PBEsol gives wurtzite GaN with B on 8.33% of the cation sites ((0001) film at +3% biaxial strain, one quasi-random Ga44B4N48 cell, uniform polarization reversal through the layered hexagonal structure) (remark: the same calculation in r2SCAN+rVV10 missed its lab check; real films switch at far lower fields) an intrinsic Ec from the steepest slope of the path (forward) of 33.9 MV/cm and a backward intrinsic coercive field (maximum-slope estimate from the switching path) of 33.9 MV/cm. HSE06 (partly with r²SCAN force constants) + T-matrix and Boltzmann transport predicts that Ga(In) in InP (uncharged defects, concentration 1×10^20 cm^-3) (remark: the same calculation in r2SCAN missed its lab check) has a κ_lat at 300 K with the defects modeled as pure mass disorder of 51.4 W/(m K) and a lattice thermal conductivity at 300 K with defect scattering from force-constant changes only of 58.8 W/(m K). TASK gives In-site Cu complexed with added H near the boundary between amorphous Al2O3 and the (001) face of bixbyite In2O3 (3.7 Å deep in bixbyite-phase In2O3, relative to interface 1) (remark: one site in one model; the same calculation in HSE06 missed its lab check) a position of the +1/0 defect level above the bixbyite In2O3 valence band maximum of 0.83 eV. ωB97M-V//r²SCAN+rVV10 gives the reaction Al(acac)3* → Al vacancy + Al(acac)3(g) at a top Al atom (originally bonded to 3 O and 3 F) on fluorinated (0001)-oriented alpha-phase Al2O3, fluorine areal density 15.3×10¹⁴ cm⁻² (1.37 nm² surface cell) (remark: not checked against measurements; a state may be metastable) an energy required for desorption of the etch product of 1.37 eV. PBE0-D3(BJ)//ωB97X-D3(BJ) gives the gas-phase dissociative electron attachment e⁻ + Ta(NEt)F3 → TaF3 + NEt⁻ (remark: not checked against measurements) a thermochemical threshold Eth(0 K) of 5.60 eV. a mean-field microkinetic model on optB88-vdW//rev-vdW-DF2 (worse than guessing on published processes) gives thermal atomic layer deposition of Rh on Rh(111) using [RhCl(CO)2]2, O2 and CH3OH, pulsed in that order (doses: 10 Pa for 2 s then 100 Pa for 10 s then 100 Pa for 10 s, with 5 s purges) (remark: this model missed its lab check; the model has no sink for the precursor's carbon, so any that stays limits growth; self-limited growth; growth may be false, as it's under a layer whose volatility is assumed) a net GPC (Rh, 200 °C) of 0.32 atoms/nm². HISS predicts that a regular Si-Si bond near the nitrogen-incorporated SiO2/Si(001) interface (1.2 Å into the Si from interface 1, total charge 0, reaction: Si-Si + HCl → Si-Cl + H-Si) (remark: one path at one site in one model; a route with other bond changes is lower; more than one step, with one saddle converged; not checked against measurements) has an Ea (forward) of 1.93 eV and an energy of the transition state relative to the final state of 1.96 eV. HSE06-D3(BJ)//r²SCAN+rVV10 gives the etch step (*Si)SiCl3 + HF(g) + H2O(g) → *SiH + H2O(g) + SiCl3F(g) (HF breaking the last Si-Si back bond, with H2O as the proton's relay) on Si(111), with one H on each top Si atom (1.15 nm² cell) (remark: r2SCAN+rVV10 missed its lab check on barriers; a higher saddle may lie on the way; the saddle covers only a later part of the step; the saddle covers only part of the step) a reverse activation energy from the adsorbed products of 2.44 eV.